Task: estimate the DFT-PBEsol result for the (001) surface of Co3Cu2 (C2/m) (11.8 Å film).
Answer: work function 4.47 eV

Q: What does DFT-r2SCAN give for the (110) TiCo₂Mn surface (Fm3̄m, no. 225) (4.0 Å thick layer) (remark: doubtful)?
A: The work function is 4.35 eV.